scalar-relativistic CCSD(T) run on neon–tantalum neutral-atom pair in isolation, energies in the center-of-mass system, classical scattering by the repulsive branch of the lowest state identified (remark: not checked against measurements) finished: MTCS at 100 eV = 3.27 Å², MTCS at 300 eV = 1.94 Å², MTCS at 1000 eV = 1.02 Å², MTCS at 3000 eV = 0.508 Å²